Computed values

At the DFT-LDA level, the cesium manganese fluoride Cs2MnF6 (P-3m1) (+1% isotropic strain within the (0001) plane) (remark: doubtful) shows a conduction-band effective mass of 7.22 m₀. According to DFT-LDA, K2CaCl4 (I4/mmm) has a conduction-band effective mass of 0.43 m₀. According to r²SCAN+D3(BJ), Sb2Si3S9 (P63/m) (-1% biaxial strain in the (0001) plane) has a conduction-band effective mass of 0.73 m₀. According to DFT (PBEsol), SrPdCl6 (R-3) has a conduction-band effective mass of 2.07 m₀.